Calculated properties

When Mg2AgGaTe3Se [Cc] is calculated with MS1, the mean electron mass is 0.15 m_e.

When ULa<sub>2</sub>O<sub>6</sub> [No. 164] is calculated with HSE06, the mean electron mass is 3.50 m_e.

When BP [P63/mmc] (+0.75% biaxial strain in the (0001) plane) is calculated with HSE06, the mean electron mass is 0.43 m_e. In experiments on unstrained BP (zincblende, F-43m), the electron mass is 0.67 m_e (300 K).

We ran LDA on C<sub>2</sub>H<sub>4</sub>N<sub>2</sub>Te<sub>2</sub> [No. 14] (in the unit cell of C<sub>2</sub>H<sub>4</sub>N<sub>2</sub>Se<sub>2</sub>) and found that its mean electron mass is 0.88 m_e.

We ran GLLB-SC on InAl<sub>5</sub>As<sub>3</sub>P<sub>3</sub> [No. 156] (-1.5% [11-20] uniaxial strain) and found that its mean electron mass is 0.34 m_e.

When CuAu-ordered CuGaS<sub>2</sub> is calculated with r2SCAN, the mean electron mass is 0.17 m_e. When CuGaS2 (I-42d) is measured, the electron mass is 0.13 m_e (phase-shift-difference).

We ran PBEsol on MnS [No. 136] (at 5 gigapascals) (remark: doubtful) and found that its mean electron mass is 1.25 m_e.

When La<sub>8</sub>O<sub>8</sub>Te<sub>3</sub>S [No. 123] is calculated with SG4, the mean electron mass is 0.56 m_e.

We ran r2SCAN+D3(BJ) on C7H8O2S [P-1] (remark: doubtful) and found that its mean electron mass is 2.57 m_e.

We ran rVV10 on C6F6 [P21/c] and found that its mean electron mass is 0.67 m_e.

When BiO<sub>2</sub> [No. 15] ((100) in-plane biaxial strain of +3%) is calculated with r2SCAN, the mean electron mass is 0.89 m_e.

When Ba2SnTe3 [C2/c] is calculated with PBEsol (remark: doubtful), the mean electron mass is 0.52 m_e.

We ran r2SCAN on InAl2PSb2 [Cm] (remark: doubtful) and found that its mean electron mass is 0.32 m_e.

We ran r2SCAN on RuP<sub>4</sub> [No. 20] and found that its mean electron mass is 0.33 m_e.

We ran r2SCAN+D3(BJ) on CdClI [No. 11] (+1.2% [001] uniaxial strain) and found that its mean electron mass is 0.33 m_e.

When ZnAl2O4 spinel [Fd-3m] (+0.5% uniaxial strain along [110]) is calculated with PBEsol, the mean electron mass is 0.34 m_e.